Relaxed structures from a DFT study of Br on Sb's site in Al4Sb3As (P-43m)

They can include metastable forms and reference structures, such as a clean host or a free molecule. Learned potentials proposed many of the starting structures, and made any amorphous part.

A periodic cell (Al24As6BrSb17, charge +2), relaxed in HSE06:
48
Lattice="-6.0351 -6.0351 6.0351 -6.0351 6.0351 6.0351 -6.0351 0 -12.0703" pbc="T T T"
Al -7.587 1.337 -7.374
Sb -9.063 -2.982 -6.054
As -12.039 0.004 -6.053
As -6.007 -0.001 -6.031
Sb -9.04 3.053 -6.028
Al -10.518 -4.698 -4.707
Al -7.471 -1.464 -4.58
Al -10.624 1.46 -4.591
Al -4.595 1.46 -4.551
Sb -9.062 -0.004 -3.052
Br -12.069 -3.021 -3.027
Sb -15.077 -0.003 -2.994
Sb -3.017 -0.001 -3.022
Sb -12.07 3.022 -3.023
Sb -6.045 3.014 -2.991
Al -4.578 -1.446 -1.454
Al -13.515 1.46 -1.455
Al -7.498 1.439 -1.435
Al -10.62 4.556 -1.444
Al -10.529 -1.346 -1.343
Sb -9.066 -3.053 -0.003
As -12.1 0.006 0.01
As -6.038 -0.006 -0.011
As -0.026 -0.002 -0.017
Sb -9.052 3.011 0.005
Al -7.489 -1.446 1.429
Al -4.616 1.459 1.444
Al -7.49 4.588 1.445
Al -13.513 -1.445 1.485
Al -10.6 1.446 1.459
Sb -6.024 -3.021 2.98
Sb -9.053 -0.026 3.013
Sb -3.002 0.01 2.97
Sb -12.056 3.016 3.011
Sb -6.05 3.015 3.016
Sb -15.101 0.009 3.055
Al -7.474 -4.575 4.542
Al -4.59 -1.444 4.539
Al -10.616 -1.446 4.597
Al -7.505 1.444 4.568
Al -13.489 1.458 4.583
Al -4.597 4.571 4.569
Sb -9.039 -3.053 6.03
As -12.067 -0.007 6.037
Sb -9.053 3.011 6.021
Al -7.573 -1.349 7.371
Al -10.607 1.439 7.461
Al -7.483 4.556 7.468

A periodic cell (Al24As6BrSb17, charge +1, net moment 1 μB), relaxed in HSE06:
48
Lattice="-6.0351 -6.0351 6.0351 -6.0351 6.0351 6.0351 -6.0351 0 -12.0703" pbc="T T T"
Al -7.551 1.333 -7.391
As -12.036 0.013 -6.063
Sb -9.076 -2.996 -6.039
As -6.011 -0.011 -6.015
Sb -9.029 3.041 -6.039
Al -10.558 -4.7 -4.685
Al -7.482 -1.459 -4.583
Al -10.612 1.461 -4.6
Al -4.589 1.457 -4.557
Br -12.072 -3.017 -3.027
Sb -15.073 -0.004 -3.004
Sb -9.065 -0.005 -3.043
Sb -3.018 -0.012 -3.021
Sb -12.07 3.027 -3.024
Sb -6.044 3.011 -2.998
Al -4.586 -1.456 -1.45
Al -10.577 -1.349 -1.366
Al -7.5 1.437 -1.438
Al -13.524 1.462 -1.445
Al -10.62 4.57 -1.444
Sb -9.08 -3.037 -0.016
As -12.099 0.018 0.018
As -6.037 -0.005 -0.008
Sb -9.054 3.012 0.003
Al -7.491 -1.456 1.427
Al -4.609 1.463 1.439
Al -7.485 4.578 1.443
Al -13.518 -1.438 1.478
Al -10.604 1.446 1.459
Sb -6.025 -3.023 2.988
Sb -15.096 0.011 3.048
Sb -9.054 -0.027 3.013
Sb -3.004 0.011 2.971
Sb -12.062 3.015 3.013
Sb -6.045 3.012 3.014
Al -7.478 -4.577 4.548
Al -4.579 -1.438 4.544
Al -10.614 -1.456 4.6
Al -7.501 1.443 4.572
Al -13.495 1.462 4.588
Al -4.585 4.574 4.571
Sb -9.025 -3.037 6.042
As -12.07 -0.007 6.037
Sb -9.052 3.011 6.023
As -6.056 6.023 6.002
Al -7.527 -1.35 7.392
Al -10.605 1.438 7.465
Al -7.48 4.569 7.466

A periodic cell (Al24As6BrSb17), relaxed in HSE06:
48
Lattice="-6.0351 -6.0351 6.0351 -6.0351 6.0351 6.0351 -6.0351 0 -12.0703" pbc="T T T"
Al -7.606 1.099 -7.364
Sb -8.905 3.061 -6.138
Sb -9.221 -2.974 -5.951
As -6.012 -0.109 -5.952
As -12.044 0.102 -6.036
Al -10.526 -4.929 -4.72
Al -10.518 1.533 -4.667
Al -7.54 -1.481 -4.514
Al -13.031 -1.152 -4.07
Br -12.091 -3.979 -3.029
Sb -6.072 -3.047 -2.994
Sb -9.023 0.1 -3.029
Sb -3.029 0.053 -3.028
Sb -12.082 2.976 -3.027
Al -11.132 -1.15 -1.982
Al -4.622 -1.413 -1.491
Al -7.58 -4.548 -1.424
Al -13.642 1.531 -1.384
Al -7.442 1.499 -1.435
Al -10.625 4.519 -1.444
Sb -9.347 -2.856 -0.314
As -6.031 0.019 -0.002
As -12.114 0.102 -0.013
Sb -9.03 3.025 0.038
Al -7.641 -1.466 1.29
Al -10.581 -4.517 1.377
Al -13.378 -1.472 1.446
Al -4.51 1.49 1.406
Al -10.623 1.464 1.462
Al -7.468 4.623 1.473
Sb -6.185 -3.004 2.939
Sb -15.019 -0.132 3.025
Sb -3.114 -0.133 2.994
Sb -9.062 -0.021 3.009
Sb -6.021 2.988 2.976
Sb -11.944 -2.999 3.075
Al -7.545 -4.521 4.638
Al -4.752 -1.475 4.57
Al -7.501 1.461 4.557
Al -10.486 -1.466 4.725
As -6.08 5.925 5.935
As -12.094 0.019 6.017
Sb -9.095 3.025 5.98
Sb -8.779 -2.856 6.328
Al -10.683 1.498 7.451
Al -7.502 4.52 7.463
Sb -9.105 0.098 9.045
Al -10.588 -1.482 10.532

A periodic cell (Al24As6BrSb17, charge -1, net moment 1 μB), relaxed in HSE06:
48
Lattice="-6.0351 -6.0351 6.0351 -6.0351 6.0351 6.0351 -6.0351 0 -12.0703" pbc="T T T"
Al -7.583 1.115 -7.343
Sb -8.885 3.074 -6.114
As -12.053 0.148 -6.047
Sb -9.199 -2.959 -5.936
As -5.999 -0.111 -5.929
Al -10.491 -4.931 -4.711
Al -10.503 1.523 -4.648
Al -13.517 4.531 -4.585
Al -7.531 -1.466 -4.475
Al -12.961 -1.233 -4.105
Br -12.047 -4.03 -3.006
Sb -6.042 -3.01 -2.956
Sb -3.006 0.045 -3.012
Sb -9.066 0.058 -2.981
Sb -12.062 2.981 -3.009
Al -11.187 -1.253 -1.902
Al -7.534 -4.529 -1.387
Al -4.602 -1.395 -1.449
Al -13.62 1.527 -1.365
Al -7.45 1.477 -1.441
Al -10.604 4.53 -1.43
Sb -9.289 -2.869 -0.269
As -6.025 0.025 0.023
As -12.074 0.151 0.033
Sb -9.008 3.028 0.047
Al -7.602 -1.49 1.325
Al -10.555 -4.524 1.396
Al -13.349 -1.444 1.448
Al -4.508 1.504 1.408
Al -10.603 1.496 1.51
Al -7.444 4.636 1.466
Sb -6.137 -3.004 2.986
Sb -3.1 -0.114 3.01
Sb -9.043 -0.027 3.026
Sb -6.005 3.019 2.971
Sb -11.949 -3.011 3.07
Sb -14.98 -0.117 3.051
Al -7.484 1.494 4.543
Al -4.734 -1.442 4.61
Al -7.524 -4.531 4.655
Al -10.481 -1.492 4.731
As -6.05 5.92 5.95
As -12.057 0.02 6.032
Sb -9.077 3.031 6.006
Sb -8.782 -2.869 6.32
Al -10.645 1.487 7.49
Sb -9.04 0.072 9.036
Al -10.556 -1.469 10.53

A periodic cell (Al24As6BrSb17, charge +1, net moment 1 μB), relaxed in HSE06 with forces of up to 0.13 eV/Å left:
48
Lattice="-6.0351 -6.0351 6.0351 -6.0351 6.0351 6.0351 -6.0351 0 -12.0703" pbc="T T T"
Al -10.565 -1.457 -7.519
Al -7.555 1.359 -7.386
As -12.011 -0.001 -6.058
Sb -9.115 -3.042 -5.992
As -6.011 -0.015 -6.039
Sb -9.029 3.039 -6.016
Al -10.733 -4.7 -4.652
Al -7.509 -1.478 -4.596
Al -10.615 1.465 -4.574
Al -4.59 1.451 -4.57
Sb -6.041 -3.003 -3.014
Sb -15.084 0.022 -3.004
Sb -9.062 -0.007 -3.03
Sb -3.006 -0.003 -3.042
Sb -12.077 3.022 -3.018
Sb -6.03 3.003 -2.994
Br -12.173 -2.723 -2.768
Al -4.566 -1.453 -1.469
Al -10.598 4.57 -1.471
Al -7.49 1.438 -1.44
Al -13.543 1.489 -1.424
Al -10.588 -1.299 -1.314
Sb -9.082 -3.035 -0.024
As -6.025 -0.023 -0.026
Sb -9.053 3.012 -0.001
As -12.105 0.061 0.06
Al -7.493 -1.456 1.422
Al -4.582 1.426 1.412
Al -7.476 4.571 1.435
Al -13.514 -1.432 1.502
Al -10.603 1.477 1.489
Sb -6.014 -3.005 2.984
Sb -15.118 0.03 3.007
Sb -9.046 -0.024 3.013
Sb -2.954 0.009 2.951
Sb -6.028 2.964 2.968
Al -7.444 -4.606 4.532
Al -4.563 4.507 4.509
Al -10.59 -1.466 4.602
Al -13.519 1.444 4.562
Al -7.482 1.432 4.566
As -6.037 5.926 5.908
Sb -8.98 -3.057 6.043
As -12.068 -0.01 6.024
Sb -9.049 2.998 6.009
Al -7.541 -1.324 7.403
Al -7.457 4.544 7.427
Al -10.618 1.446 7.455

A periodic cell (Al24As6BrSb17, charge -2), relaxed in HSE06:
48
Lattice="-6.0351 -6.0351 6.0351 -6.0351 6.0351 6.0351 -6.0351 0 -12.0703" pbc="T T T"
Al -7.586 1.133 -7.339
Sb -8.892 3.085 -6.107
Sb -9.203 -2.947 -5.937
As -6.007 -0.115 -5.931
Al -10.474 -4.94 -4.723
Al -10.512 1.509 -4.643
Al -13.52 4.542 -4.578
Al -7.549 -1.45 -4.458
Al -12.886 -1.317 -4.162
Sb -15.02 0.037 -3.065
Br -12.011 -4.092 -2.997
Sb -3.006 0.041 -3.016
Sb -12.064 2.98 -3.009
Sb -6.035 -2.973 -2.943
Sb -9.138 0.006 -2.949
Al -11.283 -1.356 -1.822
Al -7.48 1.457 -1.471
Al -7.507 -4.506 -1.374
Al -4.603 -1.375 -1.427
Al -13.621 1.523 -1.364
Al -10.602 4.541 -1.442
Sb -9.263 -2.876 -0.258
As -6.038 0.039 0.025
Sb -9.003 3.033 0.031
As -12.052 0.206 0.059
Al -7.581 -1.512 1.333
Al -10.555 -4.529 1.386
Al -13.335 -1.423 1.42
Al -4.525 1.525 1.396
Al -7.443 4.648 1.443
Al -10.595 1.534 1.539
Sb -11.971 -3.023 3.04
Sb -6.116 -3.006 3.016
Sb -3.111 -0.097 3.01
Sb -9.047 -0.038 3.026
Sb -6.013 3.05 2.953
Sb -14.952 -0.109 3.053
Al -7.496 1.528 4.513
Al -4.744 -1.412 4.634
Al -7.522 -4.542 4.658
Al -10.503 -1.518 4.728
As -6.043 5.91 5.946
As -12.044 0.026 6.032
As -6.049 0.193 5.999
Sb -9.084 3.038 6.016
Sb -8.794 -2.873 6.306
Al -10.625 1.474 7.515
Al -10.543 -1.454 10.508

A periodic cell (Al24As6BrSb17, charge +2), relaxed in DD-RSH-CAM:
48
Lattice="-6.0351 -6.0351 6.0351 -6.0351 6.0351 6.0351 -6.0351 0 -12.0703" pbc="T T T"
Al -7.58 1.345 -7.379
Sb -9.065 -2.976 -6.052
As -12.038 0 -6.05
As -6 0.004 -6.034
Sb -9.038 3.06 -6.028
Al -10.524 -4.69 -4.699
Al -7.463 -1.46 -4.588
Al -10.623 1.461 -4.596
Al -4.599 1.463 -4.548
Sb -9.061 -0.006 -3.061
Br -12.07 -3.023 -3.027
Sb -15.077 -0.008 -2.989
Sb -3.017 -0.002 -3.023
Sb -12.07 3.019 -3.023
Sb -6.049 3.016 -2.982
Al -4.58 -1.444 -1.453
Al -10.538 -1.357 -1.357
Al -7.503 1.432 -1.433
Al -13.517 1.461 -1.45
Al -10.62 4.554 -1.441
Sb -9.068 -3.058 -0.006
As -12.102 0.001 0.004
As -6.038 -0.005 -0.01
As -0.033 0.003 -0.012
Sb -9.051 3.011 0.007
Al -7.492 -1.447 1.422
Al -4.621 1.461 1.445
Al -7.489 4.589 1.444
Al -13.512 -1.438 1.488
Al -10.601 1.438 1.452
Sb -6.021 -3.018 2.973
Sb -9.054 -0.03 3.012
Sb -2.998 0.012 2.961
Sb -12.05 3.017 3.005
Sb -6.056 3.016 3.022
Sb -15.102 0.01 3.062
Al -7.47 -4.572 4.539
Al -4.588 -1.438 4.537
Al -10.613 -1.447 4.605
Al -7.505 1.437 4.576
Al -13.483 1.461 4.582
Al -4.604 4.576 4.578
Sb -9.037 -3.058 6.033
As -12.068 -0.006 6.037
Sb -9.056 3.011 6.019
Al -7.562 -1.361 7.382
Al -10.603 1.432 7.46
Al -7.482 4.552 7.466

A periodic cell (Al24As6BrSb17, charge +1, net moment 1 μB), relaxed in DD-RSH-CAM:
48
Lattice="-6.0351 -6.0351 6.0351 -6.0351 6.0351 6.0351 -6.0351 0 -12.0703" pbc="T T T"
Al -7.55 1.333 -7.391
As -12.036 0.013 -6.063
Sb -9.076 -2.996 -6.039
As -6.011 -0.011 -6.015
Sb -9.029 3.041 -6.039
Al -10.559 -4.701 -4.686
Al -7.481 -1.459 -4.583
Al -10.613 1.46 -4.601
Al -4.589 1.456 -4.558
Br -12.072 -3.017 -3.027
Sb -15.073 -0.004 -3.004
Sb -9.065 -0.005 -3.043
Sb -3.018 -0.012 -3.021
Sb -12.07 3.027 -3.024
Sb -6.044 3.011 -2.998
Al -4.587 -1.455 -1.449
Al -10.578 -1.348 -1.365
Al -7.5 1.436 -1.437
Al -13.524 1.461 -1.444
Al -10.621 4.57 -1.443
Sb -9.08 -3.037 -0.016
As -12.099 0.018 0.018
As -6.037 -0.005 -0.008
Sb -9.054 3.011 0.003
Al -7.49 -1.455 1.426
Al -4.61 1.462 1.438
Al -7.484 4.579 1.443
Al -13.517 -1.437 1.478
Al -10.605 1.446 1.458
Sb -6.025 -3.023 2.988
Sb -15.096 0.011 3.048
Sb -9.054 -0.027 3.013
Sb -3.004 0.011 2.971
Sb -12.062 3.015 3.013
Sb -6.045 3.012 3.014
Al -7.478 -4.578 4.548
Al -4.58 -1.437 4.545
Al -10.615 -1.455 4.601
Al -7.501 1.442 4.573
Al -13.495 1.461 4.589
Al -4.586 4.575 4.572
Sb -9.025 -3.037 6.042
As -12.07 -0.007 6.037
Sb -9.052 3.011 6.023
As -6.056 6.023 6.002
Al -7.526 -1.349 7.391
Al -10.606 1.437 7.464
Al -7.48 4.569 7.465

A periodic cell (Al24As6BrSb17), relaxed in DD-RSH-CAM:
48
Lattice="-6.0351 -6.0351 6.0351 -6.0351 6.0351 6.0351 -6.0351 0 -12.0703" pbc="T T T"
Al -7.603 1.101 -7.367
Sb -8.902 3.063 -6.141
As -6.011 -0.108 -5.952
As -12.045 0.101 -6.034
Sb -9.223 -2.972 -5.949
Al -10.529 -4.927 -4.717
Al -10.516 1.533 -4.669
Al -7.538 -1.48 -4.514
Al -13.028 -1.158 -4.069
Br -12.091 -3.977 -3.029
Sb -6.072 -3.048 -2.993
Sb -9.024 0.098 -3.026
Sb -3.029 0.055 -3.028
Sb -12.082 2.973 -3.027
Al -11.135 -1.155 -1.982
Al -4.623 -1.412 -1.492
Al -7.581 -4.548 -1.421
Al -13.644 1.53 -1.382
Al -7.44 1.499 -1.434
Al -10.626 4.519 -1.444
Sb -9.351 -2.852 -0.32
As -6.031 0.019 -0.001
As -12.113 0.101 -0.015
Sb -9.03 3.026 0.038
Al -7.643 -1.467 1.286
Al -10.58 -4.516 1.375
Al -13.376 -1.472 1.447
Al -4.509 1.49 1.403
Al -10.623 1.462 1.461
Al -7.467 4.624 1.473
Sb -6.188 -3.004 2.938
Sb -15.018 -0.132 3.026
Sb -3.115 -0.134 2.993
Sb -9.062 -0.023 3.009
Sb -6.021 2.987 2.975
Sb -11.94 -2.999 3.076
Al -7.546 -4.52 4.641
Al -4.755 -1.475 4.57
Al -7.501 1.46 4.558
Al -10.484 -1.466 4.729
As -6.081 5.927 5.935
As -12.094 0.018 6.017
Sb -9.095 3.026 5.979
Sb -8.775 -2.852 6.333
Al -10.684 1.498 7.45
Al -7.501 4.521 7.463
Sb -9.104 0.096 9.042
Al -10.589 -1.481 10.532

A periodic cell (Al24As6BrSb17, charge -1, net moment 1 μB), relaxed in DD-RSH-CAM:
48
Lattice="-6.0351 -6.0351 6.0351 -6.0351 6.0351 6.0351 -6.0351 0 -12.0703" pbc="T T T"
Al -7.58 1.118 -7.347
Sb -8.883 3.076 -6.116
As -12.054 0.144 -6.043
Sb -9.201 -2.957 -5.934
As -5.998 -0.109 -5.93
Al -10.494 -4.928 -4.708
Al -10.501 1.522 -4.649
Al -13.516 4.531 -4.585
Al -7.529 -1.465 -4.476
Al -12.961 -1.236 -4.102
Br -12.046 -4.025 -3.006
Sb -6.041 -3.012 -2.957
Sb -3.006 0.046 -3.012
Sb -9.066 0.055 -2.979
Sb -12.062 2.978 -3.009
Al -11.187 -1.256 -1.904
Al -7.534 -4.527 -1.386
Al -4.603 -1.394 -1.449
Al -13.622 1.526 -1.364
Al -7.448 1.477 -1.44
Al -10.606 4.53 -1.43
Sb -9.296 -2.865 -0.276
As -6.024 0.026 0.024
As -12.073 0.148 0.03
Sb -9.007 3.028 0.048
Al -7.604 -1.49 1.32
Al -10.554 -4.523 1.393
Al -13.346 -1.444 1.449
Al -4.506 1.506 1.407
Al -10.603 1.493 1.508
Al -7.443 4.637 1.467
Sb -6.141 -3.004 2.984
Sb -3.1 -0.114 3.009
Sb -9.044 -0.03 3.026
Sb -6.006 3.017 2.972
Sb -11.946 -3.012 3.071
Sb -14.979 -0.117 3.053
Al -7.484 1.491 4.545
Al -4.737 -1.442 4.609
Al -7.524 -4.53 4.657
Al -10.48 -1.492 4.736
As -12.058 0.02 6.031
Sb -9.077 3.031 6.005
As -6.051 5.921 5.951
Sb -8.776 -2.864 6.326
Al -10.647 1.486 7.488
Sb -9.04 0.07 9.034
Al -10.557 -1.468 10.53

A periodic cell (Al24As6BrSb17, charge +1, net moment 1 μB), relaxed in DD-RSH-CAM with forces of up to 0.11 eV/Å left:
48
Lattice="-6.0351 -6.0351 6.0351 -6.0351 6.0351 6.0351 -6.0351 0 -12.0703" pbc="T T T"
Al -10.566 -1.456 -7.518
Al -7.555 1.358 -7.386
As -12.011 -0.001 -6.058
Sb -9.115 -3.042 -5.992
As -6.011 -0.015 -6.039
Sb -9.029 3.039 -6.016
Al -10.734 -4.701 -4.653
Al -7.508 -1.478 -4.597
Al -10.616 1.465 -4.574
Al -4.59 1.45 -4.571
Sb -6.041 -3.003 -3.014
Sb -15.084 0.022 -3.004
Sb -9.062 -0.007 -3.03
Sb -3.006 -0.003 -3.042
Sb -12.077 3.022 -3.018
Sb -6.03 3.003 -2.994
Br -12.173 -2.723 -2.768
Al -4.567 -1.453 -1.468
Al -10.598 4.571 -1.47
Al -7.49 1.437 -1.439
Al -13.543 1.488 -1.423
Al -10.588 -1.299 -1.313
Sb -9.082 -3.035 -0.024
As -6.025 -0.023 -0.026
Sb -9.053 3.012 -0.001
As -12.105 0.061 0.06
Al -7.492 -1.455 1.421
Al -4.583 1.425 1.411
Al -7.475 4.571 1.434
Al -13.513 -1.432 1.502
Al -10.604 1.476 1.488
Sb -6.014 -3.005 2.984
Sb -15.118 0.03 3.007
Sb -9.046 -0.024 3.013
Sb -2.954 0.009 2.951
Sb -6.028 2.964 2.968
Al -7.443 -4.606 4.533
Al -4.564 4.508 4.51
Al -10.591 -1.465 4.603
Al -13.518 1.443 4.563
Al -7.481 1.431 4.567
As -6.037 5.926 5.908
Sb -8.98 -3.057 6.043
As -12.068 -0.01 6.024
Sb -9.049 2.997 6.009
Al -7.54 -1.323 7.403
Al -7.456 4.545 7.426
Al -10.619 1.445 7.454

A periodic cell (Al24As6BrSb17, charge -2), relaxed in DD-RSH-CAM:
48
Lattice="-6.0351 -6.0351 6.0351 -6.0351 6.0351 6.0351 -6.0351 0 -12.0703" pbc="T T T"
Al -7.583 1.135 -7.343
Sb -8.889 3.087 -6.108
Sb -9.206 -2.944 -5.936
As -6.007 -0.113 -5.933
Al -10.477 -4.938 -4.719
Al -10.51 1.508 -4.644
Al -13.518 4.541 -4.579
Al -7.547 -1.449 -4.459
Al -12.886 -1.318 -4.158
Sb -15.019 0.034 -3.068
Br -12.011 -4.085 -2.996
Sb -3.006 0.042 -3.016
Sb -12.064 2.976 -3.009
Sb -6.033 -2.975 -2.945
Sb -9.138 0.003 -2.947
Al -11.282 -1.356 -1.825
Al -7.478 1.456 -1.471
Al -7.508 -4.504 -1.374
Al -4.605 -1.374 -1.428
Al -13.624 1.522 -1.363
Al -10.604 4.54 -1.441
Sb -9.269 -2.872 -0.264
As -6.037 0.041 0.026
Sb -9.002 3.033 0.031
As -12.051 0.202 0.055
Al -7.582 -1.511 1.328
Al -10.554 -4.529 1.384
Al -13.333 -1.423 1.422
Al -4.523 1.527 1.395
Al -7.442 4.649 1.443
Al -10.594 1.53 1.537
Sb -11.967 -3.024 3.041
Sb -6.12 -3.006 3.014
Sb -3.112 -0.097 3.008
Sb -9.047 -0.043 3.027
Sb -6.014 3.047 2.955
Sb -14.952 -0.109 3.056
Al -7.497 1.523 4.516
Al -4.746 -1.411 4.632
Al -7.523 -4.542 4.66
Al -10.502 -1.518 4.733
As -6.043 5.911 5.947
As -12.045 0.029 6.032
As -6.05 0.189 6.003
Sb -9.085 3.038 6.016
Sb -8.787 -2.868 6.311
Al -10.627 1.474 7.514
Al -10.545 -1.453 10.509

A periodic cell (Al24As6BrSb17), relaxed in HSE06:
48
Lattice="-6.0351 -6.0351 6.0351 -6.0351 6.0351 6.0351 -6.0351 0 -12.0703" pbc="T T T"
Al -6.988 1.132 -8.003
Al -10.64 -1.53 -7.411
Al -10.53 4.528 -7.438
Sb -8.771 2.874 -6.309
As -6.028 -0.105 -6.036
Sb -9.352 -3.159 -5.747
Al -10.516 1.573 -4.682
Al -7.592 -1.506 -4.619
Al -4.627 1.421 -4.606
Al -11.132 -4.904 -4.057
Sb -8.975 0.133 -3.06
Sb -6.086 -2.974 -2.999
Br -12.074 -2.077 -3.015
Sb -3.025 0.022 -3.012
Sb -12.078 3.014 -3.012
Al -4.597 -1.436 -1.448
Al -7.418 1.489 -1.42
Al -10.571 4.499 -1.404
Al -10.523 -1.089 -1.336
Al -13.642 1.577 -1.339
Sb -9.152 -3.021 -0.092
As -6.022 0.003 0.023
As -12.134 0.116 0.077
Sb -9.023 2.962 0.065
Al -13.517 -1.53 1.389
Al -7.548 -1.456 1.407
Al -4.57 1.421 1.51
Al -10.645 1.483 1.533
Al -7.487 4.598 1.459
Sb -12.017 -2.998 3.034
Sb -6.103 -2.999 3.015
Sb -15.066 -0.119 3.017
Sb -3.052 -0.117 3.032
Sb -9.06 -0.007 3.024
Sb -6.001 3.06 3.011
Al -13.551 1.422 4.539
Al -7.477 1.485 4.515
Al -7.461 -4.614 4.617
Al -10.572 -1.456 4.642
As -12.101 0.002 6.025
As -5.99 0.115 5.969
Sb -9.1 2.963 5.984
As -6.062 5.929 6.044
Sb -8.97 -3.022 6.141
Al -7.6 -1.089 7.385
Al -10.704 1.488 7.468
Al -7.55 4.5 7.452
Sb -9.146 0.134 9.108

A periodic cell (Al24As6BrSb17), relaxed in DD-RSH-CAM:
48
Lattice="-6.0351 -6.0351 6.0351 -6.0351 6.0351 6.0351 -6.0351 0 -12.0703" pbc="T T T"
Al -6.988 1.139 -8.003
Al -10.639 -1.53 -7.408
Al -10.529 4.529 -7.435
Sb -8.767 2.87 -6.314
As -6.03 -0.103 -6.037
Sb -9.356 -3.162 -5.742
Al -10.516 1.573 -4.685
Al -7.594 -1.506 -4.622
Al -4.629 1.42 -4.606
Al -11.133 -4.897 -4.056
Sb -8.974 0.135 -3.061
Sb -6.088 -2.972 -2.999
Br -12.074 -2.078 -3.015
Sb -3.025 0.024 -3.012
Sb -12.078 3.013 -3.012
Al -4.597 -1.435 -1.447
Al -7.417 1.489 -1.419
Al -10.572 4.5 -1.404
Al -10.528 -1.09 -1.342
Al -13.643 1.577 -1.336
Sb -9.156 -3.023 -0.096
As -6.022 0.002 0.023
As -12.136 0.115 0.076
Sb -9.024 2.961 0.066
Al -13.517 -1.531 1.387
Al -7.55 -1.457 1.402
Al -4.571 1.42 1.511
Al -10.647 1.482 1.534
Al -7.487 4.599 1.459
Sb -12.016 -2.996 3.034
Sb -6.104 -2.997 3.014
Sb -15.067 -0.119 3.014
Sb -3.051 -0.117 3.035
Sb -9.06 -0.009 3.024
Sb -5.999 3.062 3.012
Al -13.55 1.421 4.538
Al -7.475 1.483 4.515
Al -7.458 -4.614 4.618
Al -10.57 -1.457 4.647
As -12.1 0.002 6.024
As -5.988 0.114 5.97
Sb -9.1 2.962 5.983
As -6.059 5.93 6.045
Sb -8.966 -3.024 6.145
Al -7.595 -1.09 7.39
Al -10.705 1.488 7.467
Al -7.549 4.501 7.451
Sb -9.146 0.135 9.11
